Calculated properties

With HSE06+D3(BJ), we obtain for an atomically thin sheet of TiGeTe₆ (space group #12) (2-layer stack) a computed minimum vertical band gap of 0.730 eV and a hole effective mass (harmonic mean over directions) of 0.222 m_0.